monoclinic Cd₃SeTe₂ (space group Pm, No. 6), neutral Te_{Se} (site 2 of 2), 24-site supercell, all Δμ = 0 relative to the elemental phases by RPBE (remark: doubtful: it includes the strain energy of another functional's geometry) → energy of formation 0.6 eV
orthorhombic AuCuSn₈ (010) (space group C222, No. 21), slab thickness = 12.2 Å by r2SCAN → density of states within about 0.2 eV of the Fermi energy 0.468 states/eV per atom
orthorhombic TaNb₃N₄ (space group Pmm2, No. 25), neutral V_{N} (next to 4 Nb and 2 Ta), 32-site supercell, all Δμ = 0 relative to the elemental phases by LDA → energy of formation 5.4 eV
Mn2Fe2Co (space group Cm) by PBEsol → average volume per atom 10 Å³/atom
trigonal Hf₄SeS₇ (space group P3m1, No. 156) by SevenNet-l3i5+D3(BJ) (machine-learned potential) → bulk elastic modulus 42 GPa
rhombohedral MnCu (space group R3̄m, No. 166) by PBE (remark: not the ground state) → average volume per atom 12 Å³/atom
monoclinic HfSnS₄ (space group C2/m, No. 12) by PBE+D3(BJ) → a 23.89 angstrom, b lattice parameter 3.624 angstrom, cell parameter along the c axis 6.359 angstrom, mass density 5.291 g/cc, average nearest-neighbor distance ⟨d_NN⟩ 2.547 angstrom, cell angle beta (conventional cell) 104.0 deg
BeGePAs (space group R3m), (11-20) surface, 3.8 Å film by PBEsol → surface energy σ 0.7 J/m^2